Task: estimate the rev-vdW-DF2 result for Pt(MeCp)Me3 on bare Ni(111) (non-dissociative adsorption, θ = 1.20 nm⁻²) (remark: partly dissociated, with a bond stretched by over 18%).
Answer: shortest bond from adsorbate Pt to surface Ni 2.47 Å